Simulation summary

* aluminum nitride, Al-site vacancy complexed with Mg on the Al site, charge -1, spin 3/2, about Cs symmetry, nucleus: Al with 4 N at 1.83 to 1.90 Å, 1.83 Å from the atom with the most spin, mean of 2 alike: PBEsol on HSE06 geometries (remark: the isotropic part lacks core polarization) isotropic ²⁷Al HFCC -7.96 MHz, ²⁷Al anisotropic hyperfine constant b (A∥ = a + 2b) 0.55 MHz